Calculated properties

YSc4GaN6 (space group P2/m) / r2SCAN / computed largest Eg near the Fermi energy: 0.713 eV / computed E_LUMO − E_HOMO: 0.713 eV